First-principles data

indium niobium oxide (InNbO3) in P4mm; MS2 (remark: doubtful: the result may owe much to the strain of another method's geometry); calculated E_g^dir: 1.802 eV
potassium copper phosphide (K3Cu3P2) in R-3m, at 4 GPa; WC; calculated E_g^dir: 0.947 eV
HgZnSSe in R3m; LDA (remark: doubtful: the gap is so narrow that the bands may be crossed or inverted); calculated E_g^dir: 0.068 eV
chalcopyrite InGaP2; MS2; calculated E_g^dir: 1.627 eV; vs lab value: Ga0.5In0.5P (alloy, F-43m): band gap 1.9 eV (298 K, direct, random alloy (disordered Ga/In))
In2GaAlSb4 in Pm; HISS+SOC; calculated E_g^dir: 0.481 eV
CaZnOS in P6_3mc; PBEsol+U; calculated E_g^dir: 3.091 eV; vs lab value: band gap 3.7 eV (hexagonal)
MgSiO3 in C2/m, +1.6% biaxial strain in the (001) plane; HSE06; calculated E_g^dir: 6.585 eV; vs lab value: unstrained MgSiO3 (enstatite, Pbca): band gap 8.8 eV (300 K, normal-incidence specular reflectance)
zinc telluride (ZnTe) in P-3m1; DD-RSH-CAM; calculated E_g^dir: 2.002 eV; vs lab value: ZnTe (cubic, F-43m): band gap 2.26 eV (300 K)
lead tin selenide (Pb3SnSe4) in P4/mmm; GW (G0W0 from r²SCAN) (remark: doubtful: the gap is so narrow that the bands may be crossed or inverted); calculated E_g^dir: 0.132 eV
SiSn in Imm2, at 4 GPa; LC-ωPBE; calculated E_g^dir: 4.666 eV
LaFBr2 in P6_3/mmc, -1.5% uniaxial strain along [11-20]; HSE06+D3; calculated E_g^dir: 5.111 eV; total energy per atom referenced to zero strain: 1.498 meV atom⁻¹; axial stress under uniaxial loading (tensile positive): -1.121 GPa
thallium fluoride (TlF) in P4/nmm, at 1 GPa; HSE06; calculated E_g^dir: 3.745 eV
indium aluminum nitride (InAl2N3) in P-3m1, -0.8% uniaxial strain along [11-20]; WC; calculated E_g^dir: 2.910 eV
BaB2ZrO6 in R-3; HSE06; calculated E_g^dir: 6.170 eV
yttrium scandium oxide (YScO3) in R3c; DD-r²SCANH; calculated E_g^dir: 7.082 eV
Mg8SeSTe6 in Pm; HLE17; calculated E_g^dir: 3.317 eV
tetragonal SiS2 in I-42d, -1.6% biaxial strain in the (100) plane; PBEsol+D3(BJ); calculated E_g^dir: 3.067 eV
B2CS in I-42d; evGW0@r²SCAN; calculated E_g^dir: 2.358 eV
calcium aluminum arsenide (Ca3Al2As4) in C2/c; LDA; calculated E_g^dir: 1.013 eV
rock-salt BeO; evGW0@PBEsol; calculated E_g^dir: 11.51 eV; vs lab value: BeO (P63mc): band gap 10.6 eV
Al3N2P in I-4m2, on the lattice of Ga3N2P; HSE06; calculated E_g^dir: 1.224 eV
rubidium thallium iodide (Rb2TlI3) in Immm, -0.75% biaxial strain in the (001) plane; evGW0@r²SCAN; calculated E_g^dir: 5.677 eV
RbSbF6 in Fm-3m; DD-PBE0; calculated E_g^dir: 13.34 eV
PbGe3Si2N8 in R-3m; PBEsol; calculated E_g^dir: 0.680 eV